Ti3Te2O12 (P312) / r²SCAN / volume per atom 11.4 Å³ per atom
A15 Nb3Sb / r²SCAN / crystal density 9.02 g/cm3 / energy above the convex hull of competing phases -139 meV atom⁻¹ / E_coh 5.80 eV/atom / DOS at the Fermi level 0.32 per eV per atom [experimental value: density = 8.83 g/cm³ (β-W)]
Ti2BC(40-3) (C2/m) / PET-MAD / ΔE_ads of undissociated H2O (relaxed and computed with an ML potential) -1.24 eV
Hf2N2Po (C2/c) / HSE / calculated bandgap energy 1.46 eV
TlCu3Ni3GaP8O28 (P1) / r²SCAN+U / G-modulus 48 GPa / Young's modulus 121 GPa
Lu2AgZn (Fm-3m) / r²SCAN / G-modulus 38 GPa / Young's modulus 98 GPa
GaRu3GeAs (Amm2) / r²SCAN / net magnetization 0.00 μB per atom
intermetallic HfPt7Cu (P312) / r²SCAN / G-modulus 77 GPa / Young's modulus 209 GPa
ErCl2 (erbium chloride) (P63/mmc) / r²SCAN+D4 / G-modulus 14 GPa / Young's modulus 36 GPa
Pd2Nb5Mo2N6 (palladium niobium molybdenum nitride) (R3m) / r²SCAN+rVV10 / net magnetization 0.00 μB per atom
Zr4N3 (zirconium nitride) (C2/m) / r²SCAN / net magnetization 0.00 μB per atom
NiP (Pbca), (010) surface, no spin / r²SCAN / work function Φ 5.19 eV
MgNi3B2 (P6222), (10-11) surface, no spin / r²SCAN / specific surface energy 2.39 J m-2
PdAgAu (Imm2) / r²SCAN / G-modulus 40 GPa / Young's modulus 110 GPa
MoAlHg2Mg8Te12 (P1) / HSE / calculated bandgap energy 0.91 eV
KHf2GeTe2 (P-3m1) / r²SCAN+rVV10 / net magnetization 0.00 μB per atom
La2NaSb3SeI(001) (C2/m) / r²SCAN+rVV10 / work function Φ 3.88 eV
intermetallic Ba2AuBi(111) (Fm-3m), slab: large / the study of adsorption in HSE06+D4 (starting from r²SCAN+rVV10's structures) / ΔE_ads of O (HSE06-D4) 0.41 eV / ΔE_ads of S (HSE06-D4) -1.80 eV / E_ads(O) − E_ads(S) (HSE06+D4) 2.21 eV
TiSnWO7 (titanium tin tungsten oxide) (P21/c) / HSE / calculated minimum direct band gap 2.94 eV / calculated Eg^SOC 2.95 eV
Pt4In3Ge4 (platinum indium germanide) (R-3m) / LDA / net magnetization 0.00 μB per atom
niningerite (MgS) / the study of doping limits (r²SCAN, against HSE06's band edges) / p-type doping limit above the VBM 0.02 eV / n-type Fermi-level pinning position below the conduction band edge 0.10 eV / max(n-type doping limit below CBM, p-type doping limit above VBM) 0.10 eV
Hf2BN (R3m), (0001) surface / r²SCAN / specific surface energy 2.44 J m-2
GaS (gallium sulfide) (P-62c) / HSE / calculated bandgap energy 2.65 eV [experimental value: GaS (hexagonal, P63/mmc): band gap = 2.59 eV (indirect)]
CaMgP8 (calcium magnesium phosphide) (P-1) / r²SCAN / ε∞ (r2SCAN) 8.59